## Ba₂ZnSe₃ (barium zinc selenide) (Pnma, orthorhombic), neutral Se vacancy (VSe) (site 3 of 3), 48-atom cell, from the pure elements
vdW-DF-cx results
remark: doubtful: it includes the strain energy of another functional's geometry
defect formation enthalpy ΔHf: 4.27 eV

## Ta3B2As (P63/mmc), neutral Ta interstitial, 36-atom cell, from the pure elements
PET-OMat-S (machine-learned potential) results
defect formation enthalpy ΔHf: 6.34 eV

## ZrTiTe₃ (zirconium titanium telluride) (P2₁/m, monoclinic), (100) facet, 13.5 Å film
r²SCAN+SOC results
remark: doubtful: it includes the strain energy of another functional's geometry
E_surf: 0.66 J m⁻²

## ordered Mo₀.₅W₂.₅Ir₂Ni (Cm, monoclinic)
HSE06 results
calculated VBM–CBM gap: 0.00 eV

## beta-tungsten
PBEsol results
length of lattice vector a: 5.032 angstrom
experimental value: a = 5.048 Å (β)

## Ca6FeN5 (P63/mcm)
r2SCAN results
remark: doubtful: the cells may differ in a second way, such as a distortion that only some of them made, so their differences needn't come from the stated change
average DOS within approximately ±0.4 eV of the Fermi level: 0.197 states/eV per atom

## ScInSe₂ (scandium indium selenide) (R-3m, rhombohedral), neutral Se vacancy (VSe), 28-atom cell
HSE06 results
calculated maximum gap around the Fermi energy: 0.756 eV
calculated energy gap between occupied and unoccupied states: 0.756 eV

## Y3InO (P63/mmc)
r2SCAN results
E_f: -1.55 eV/atom

## orthorhombic CaMoO₃
HSE06 results
average DOS within approximately ±0.4 eV of the Fermi level: 0.372 states/eV per atom

## ditantalum silicide (Pnma, orthorhombic), neutral Si vacancy (VSi), 24-atom cell
OFR2 results
average DOS within approximately ±0.4 eV of the Fermi level: 0.439 states/eV per atom

## (100) BCo₂GeY surface (I4mm, tetragonal), 7.4 Å film
vdW-DF3-opt1 results
electron work function: 3.93 eV

## Ac3O4I (P4/mmm), neutral I vacancy, 32-atom cell, from the pure elements
SevenNet-0 (machine-learned potential) results
defect formation enthalpy ΔHf: 1.91 eV

## stannite Cu₂GeHgS₄ (I-42m, tetragonal), Hg-site Ni (NiHg), 1 in 4
r²SCAN+rVV10 results
substitutional energy: -0.16 eV

## (110) intermetallic Rh₅NiAl₄ surface (P4/mmm, tetragonal), 8.4 Å film
r2SCAN results
net spin moment: 0.20 Bohr magnetons per atom

## HfCrP (P-62m)
HSE03 results
calculated VBM–CBM gap: 0.00 eV

## NaCaIrH₆ (sodium calcium iridium hydride) (F-43m, cubic), neutral Na vacancy (VNa), 72-atom cell, from the pure elements
MACE-MPA-0 (machine-learned potential) results
defect formation enthalpy ΔHf: 1.85 eV